First-principles data

r²SCAN predicts that the recoil ejection of F from the surface of (001) face of monoclinic HfO$_2$, reconstructed while bare and then modified by replacing O with 2 F at 5.7 per nm² (outermost F atom with 1 F-Hf bond to the surface, recoil along the outward surface normal, 1.06 nm² cell, 0 K) (remark: not checked against measurements) has a vertical dissociation energy for removing a neutral fluorine atom at fixed geometry of 7.29 eV.